HSE06 gives K2PdCdHgCl8 in Cm (remark: doubtful: the cell and its end members may not have kept one structure) an E_mix (ref. K2PdHg2Cl8 and K2PdCd2Cl8, both C2/m) of 5.561 meV per atom.